SevenNet-l3i5+D3(BJ) (machine-learned potential) run on barium calcium zirconium oxide BaCaZr₂O₆ [#121] finished: energy of mixing from BaZrO3 and CaZrO3 in the I4/mcm structure = 7.551 meV/atom
rigid-ion Morse (force field) run on barium calcium zirconium oxide BaCa₃Zr₄O₁₂ [#111] (remark: doubtful: the cell and its end members may not have kept one structure) finished: energy of mixing from BaZrO3 and CaZrO3 in the I4/mcm structure = 18.94 meV/atom